Calculated properties

r2SCAN on HSE06 geometries predicts that the (Al_{Hf} + Cu_{i}) complex in baddeleyite-type HfO2 (charge +1, spin 1/2, about C1 symmetry, nucleus: Cu with 5 O at 1.90 to 2.30 Å, 1 Al at 2.49 Å and 1 Hf at 2.69 Å, part of the defect and with the most spin) (remark: transition-metal guests' couplings missed their lab check; the orbital term is left out, and may be large) has a dipolar ⁶³Cu hyperfine coupling A_dip (A∥ = A_iso + 2A_dip) of -232 MHz.